Simulation summary

crystal  space group  theory  result
MgO6SnTi2  #147  r2SCAN+rVV10  elastic shear modulus 42 GPa; E-modulus 102 GPa
K3Sb7  #186  r²SCAN  net magnetic moment μ 0.00 Bohr magnetons per atom